Simulation summary

compound  symmetry  system  method  remark  result
YH₂F  P4/mmm  -  PET-MAD-S 1.6 (machine-learned potential)  -  cell volume per atom 19.6 Å³ per atom
Ta₂NbN₃ (tantalum niobium nitride)  P6̄2m  -  MACE-MPA-0 (machine-learned potential)  -  heat of formation -1.02 eV atom⁻¹
KAgH₂O₂  Pm  -  DFT-PBEsol  -  ⟨d⟩ from the K site to its 8 NNs 2.692 angstrom
BaCaTi2O6  P4mm  -  WC  doubtful: it relaxed to a cell whose proportions differ from the given one's by over 8%  calculated energy gap 1.77 eV
HfTaNb₂C₄ (hafnium tantalum niobium carbide)  C2/m  (001)-plane biaxial strain: -3%  MACE-MPA-0 (machine-learned potential)  -  elastic strain energy 47.77 meV per atom; average in-plane normal stress (+ tensile, − compressive) -22.99 GPa
alpha-Zr  -  shear strain of +1.12% between the [0001] and [11̄00] directions  CHGNet 0.3.0 (machine-learned potential)  -  lowest optical-branch frequency at the BZ center (negative for an imaginary mode) 43.29 cm⁻¹
ordered Hf₀.₅Zr₀.₅O₂  P2₁/m  (010)-plane biaxial strain: -0.5%  DFT-PBE  doubtful: the differences between the cells may be largely numerical noise or rounding  m_h* (harmonic average over directions) 1.253 m_e
CSi₃O₈  Fmm2  -  DFT-PBE  doubtful  m_h* (harmonic average over directions) 1.493 m_e
ordered W₀.₁₂₅Mo₀.₈₇₅N  P2/m  (100)-plane biaxial strain: -0.5%  SevenNet-0 (machine-learned potential)  -  cell volume per atom 10.2 Å³ per atom
CuAu-type In₀.₅Ga₀.₅P  -  -  MACE-MPA-0 (machine-learned potential)  -  elastic stiffness c44 45.60 GPa; ν (Hill average) 0.291; empirically estimated Vickers hardness 5.468 GPa; polycrystalline longitudinal elastic wave velocity v_l 5.341 km/s; polycrystalline transverse sound velocity 2.901 km/s; Debye temperature Θ_D from the average sound velocity 335.1 K
ordered Al₀.₅In₀.₅N  R3̄m  -  PET-OMat-S (machine-learned potential)  -  cell volume per atom 10.7 Å³ per atom
Zr3N2O3  Cmc21  +1% biaxial strain in the (100) plane  MACE-MPA-0 (machine-learned potential)  -  elastic strain energy 2.024 meV per atom; average in-plane normal stress (+ tensile, − compressive) 2.166 GPa